NaLiPbGeS4 (I-4) by PBE0 (remark: doubtful: the cell and its end members may not have kept one structure) → alloy formation enthalpy from the I-42m parent compounds Li2PbGeS4 and Na2PbGeS4 0.658 meV atom⁻¹